According to DFT (r2SCAN), a La3AsTe3(001) slab (P21/m) (remark: on (001), O next to La, H to Te) has a r2SCAN energy of H2O fragments coadsorbed on neighboring sites of -0.93 eV.

At the DFT (r2SCAN) level, an ordered Hf2.5Zr1.5N(001) slab (C2/m) (remark: on the Hf3Zr side of (001), next to Hf and Zr) shows a r2SCAN energy of H2O fragments coadsorbed on neighboring sites of -4.16 eV.

At the DFT (r2SCAN) level, an Al3Ru4B2(100) slab (P4/mmm) (remark: on (100), O next to Al and Ru, H to Ru) shows a r2SCAN energy of H2O fragments coadsorbed on neighboring sites of -1.51 eV.

According to DFT (r2SCAN), a Ni5Si2(110) slab (Cccm) (remark: on (110), O next to Ni and Si, H to Ni) has a r2SCAN energy of H2O fragments coadsorbed on neighboring sites of -1.44 eV.

According to DFT (r2SCAN), an ordered FeGa0.5Al0.5(011) slab (Pmmm) (remark: on the first side of (011), next to Al and Fe) has a r2SCAN energy of H2O fragments coadsorbed on neighboring sites of -1.22 eV.

At the DFT (r2SCAN) level, an InCoSc2(110) slab (P4/mmm) (remark: on (110), next to Co and Sc) shows a r2SCAN energy of H2O fragments coadsorbed on neighboring sites of -3.36 eV.

At the DFT (r2SCAN) level, an Al2Ru2LaB(001) slab (P4/mmm) (remark: on the La side of (001), O next to La, H to Al and La) shows a r2SCAN energy of H2O fragments coadsorbed on neighboring sites of -2.39 eV.

At the DFT (r2SCAN) level, an IrZrHf(010) slab (Pnma) (remark: on (010), O next to Hf and Zr, H to Ir and Zr) shows a r2SCAN energy of H2O fragments coadsorbed on neighboring sites of -3.72 eV.

According to DFT (r2SCAN), the (010) surface of La3Ru8B6 (Fmmm) (remark: on the La3Ru2 side of (010), O next to La and Ru, H to Ru) has a r2SCAN energy of H2O fragments coadsorbed on neighboring sites of -2.99 eV.

According to DFT (r2SCAN), the (101) surface of HfTi5C4 (C2/m) (remark: on (101), next to Ti) has a r2SCAN energy of H2O fragments coadsorbed on neighboring sites of -4.46 eV.

According to DFT (r2SCAN), a NiSi2(111) slab (Fm-3m) (remark: on (111), O next to Si, H to Ni and Si) has a r2SCAN energy of H2O fragments coadsorbed on neighboring sites of -1.03 eV.

According to DFT (r2SCAN), a Hf2ScSb(010) slab (Cmcm) (remark: on (010), next to Sc) has a r2SCAN energy of H2O fragments coadsorbed on neighboring sites of -1.87 eV.

According to DFT (r2SCAN), a TiHf2Si2(211) slab (P4/mbm) (remark: on (211), next to Hf and Ti) has a r2SCAN energy of H2O fragments coadsorbed on neighboring sites of -3.49 eV.

According to DFT (r2SCAN), a SnPb3Ni4(001) slab (Pmmn) (remark: on (001), nearest to Ni and Pb) has a r2SCAN energy of H2O fragments coadsorbed on neighboring sites of -0.09 eV.

According to DFT (r2SCAN), a Ni12Fe3Ge(114) slab (P4/mmm) (remark: on (114), next to Fe and Ni) has a r2SCAN energy of H2O fragments coadsorbed on neighboring sites of -1.06 eV.